Calculations on Ra3Cr2H12 (P-3m1) with DFT-r2SCAN yield a magnetization M of 0.0 μB/atom.

Calculations on MgV2Rh3 (P4/mmm) with DFT-r2SCAN yield an absolute value of the nuclear quadrupole coupling constant of vanadium of 1.55 MHz and a highest V NQR frequency of 0.332 MHz.

Calculations on Cu9Se8 (R3m) with DFT-r2SCAN yield a cell volume per atom of 20 A^3/atom.

With DFT-r2SCAN, we obtain for WAlB (Cmcm) a K0 of 245 GPa.

With DFT-r2SCAN, we obtain for Co5In6 (Immm) a largest sphere-integrated spin magnetisation of 1.34 μ_B.

With r2SCAN+U, we obtain for GdNi2O4 (C2/c) a band-gap shift per unit pressure of -19.2 meV/GPa, a calculated ∂Eg/∂(ln V) of 3.02 eV, a calculated logarithmic volume derivative of the minimum direct bandgap of 3.00 eV, a slope of ln(magnetic moment) vs. ln(volume) of 0.11 and a bulk modulus −V(∂P/∂V) of 157 GPa.

With r2SCAN shifted to the HSE06 gap, we obtain for AgAlGeO4 (I-4) a long-wavelength limit of the optical refractive index n∞ of 1.70, an ion-clamped dielectric constant of 2.89, a 589 nm refractive index of 1.72, an optical anisotropy Δn in the long-wavelength limit of 0.008, a birefringence value (Δn) at λ = 589 nm of 0.009 and a νd of 42.

Calculations on Ti2TaB6 (P6/mmm) with DFT-r2SCAN yield a shortest B–B distance of 1.74 Å, a Ti–B nearest-neighbor distance of 2.39 Å and a Ta–B nearest-neighbor distance of 2.40 Å.

Calculations on Pd3AuBi8 (R-3) with r2SCAN+rVV10 yield a formation enthalpy of -0.2 eV per atom.

With DFT-r2SCAN, we obtain for Ca2AuSi2 (C2/m) a C44 of 50.6 GPa, a C55 of 37.6 GPa, a C66 of 41.2 GPa, a C15 of 25.5 GPa, a C25 of 1.2 GPa and a C35 of 31.2 GPa.

With DFT-r2SCAN, we obtain for NpPd2Au3 (Imm2) a Vzz at the Pd nucleus of -11.1 ×10²¹ V/m², a η of the EFG at Pd of 0.04, an absolute value of the nuclear quadrupole coupling constant of palladium of 177 MHz and a highest Pd NQR frequency of 52.9 MHz.

Calculations on Ca2Au9Bi (R-3m) with DFT-r2SCAN yield a formation enthalpy of -0.4 eV per atom.

Calculations on B2 RuAl with DFT-r2SCAN yield a CIE L* of 63, a color coordinate a* of 34, a CIELAB b* of -1 and a CIELAB chroma of 34.

Calculations on CsCeP2S6 (P21/c) with r2SCAN+rVV10 yield a C11 of 35.3 GPa, a C12 of 15.2 GPa, a C13 of 15.8 GPa, a C22 of 43.7 GPa, a C23 of 24.3 GPa and a C33 of 54.3 GPa.

Calculations on Ag3InTiS4 (P-43m) with r2SCAN+rVV10 (remark: elastically unstable) yield a crystallographic density Dx of 4.54 g/cc.

With r2SCAN+rVV10, we obtain for Mn2HfTe4 (C2/m) a Vzz at the Mn nucleus of -1.70 ×10²¹ V/m², a η of the EFG at Mn of 0.67, an absolute value of the nuclear quadrupole coupling constant of manganese of 13.6 MHz, a highest Mn NQR frequency of 3.79 MHz, a Vzz at the Hf nucleus of 8.42 ×10²¹ V/m² and a η of the EFG at Hf of 0.70.